First-principles data

## CsYS4 (space group P4/nbm, No. 125)
r²SCAN+rVV10 results
shear modulus of elasticity: 26 GPa
Young's modulus E: 66 GPa

## CaBPO5 (space group P3121)
r2SCAN results
shear modulus of elasticity: 60 GPa
Young's modulus E: 151 GPa

## Pr3Th5As8 (space group R-3m, No. 166)
r2SCAN results
shear modulus of elasticity: 53 GPa
Young's modulus E: 133 GPa

## CaAgBi2 (space group P4/nmm, No. 129)
r²SCAN+rVV10 results
shear modulus of elasticity: 18 GPa
Young's modulus E: 48 GPa

## half-Heusler LuPtBi (space group F-43m)
r2SCAN results
shear modulus of elasticity: 47 GPa
Young's modulus E: 122 GPa

## ScPtGe (space group Pnma)
r2SCAN results
shear modulus of elasticity: 54 GPa
Young's modulus E: 144 GPa

## Ba4Pd3 (space group I-43d, No. 220)
r2SCAN results
shear modulus of elasticity: 11 GPa
Young's modulus E: 29 GPa

## Ag3TeS (space group P-3, No. 147)
r²SCAN+rVV10 results
shear modulus of elasticity: 20 GPa
Young's modulus E: 53 GPa

## Mo2Zn9Ga3 (space group P-3m1, No. 164)
r2SCAN results
shear modulus of elasticity: 59 GPa
Young's modulus E: 152 GPa

## LaIrIn2 (space group Cmcm)
r2SCAN results
shear modulus of elasticity: 27 GPa
Young's modulus E: 74 GPa

## Fe3NiAs4 (space group Pm, No. 6)
r²SCAN+rVV10 results
shear modulus of elasticity: 81 GPa
Young's modulus E: 195 GPa

## TcNi2 (space group Immm, No. 71)
r2SCAN results
shear modulus of elasticity: 116 GPa
Young's modulus E: 305 GPa